At the ωB97M-V//r2SCAN+rVV10 level, RuCp2 adsorbed on dried amorphous SiO2, with strained, exposed Si and 1.4 free OH per nm² (undissociated, 0.69 molecules/nm²) (remark: the same calculation in r2SCAN+rVV10 missed its lab check; one small patch, and a learned potential made the glass; the surface is metastable, as it has a lower form) shows an adsorption energy (negative if bound) of -0.87 eV.
At the CCSD(T)//PBE0-D3(BJ) level, the gas-phase reaction Pd(MeCp)(allyl) → Pd(allyl) + MeCp (remark: not checked against measurements) shows a bond dissociation enthalpy at 298 K of 341.0 kJ/mol.